r2SCAN+rVV10 predicts that a shorted capacitor of polar (Pca21) Hf0.5Zr0.5O2 (001) between Ti-ended TiN(111) electrodes (4 cation planes thick, ordered alloy, rock-salt TiN strained to fit the film, abrupt single-domain model, polarization counted from cubic fluorite, polarity named as it started, at the interface that the polarization points away from) (remark: not checked against measurements; the film didn't stay uniform, so its phase and any polarization are only the starting ones; the film reconstructed here) has an areal density of contacts from the film's Hf to the electrode's Ti of 12.6 per nm², a shortest length of contacts from the film's Hf to the electrode's Ti of 2.88 Å and a mean length of contacts from the film's Hf to the electrode's Ti of 3.37 Å.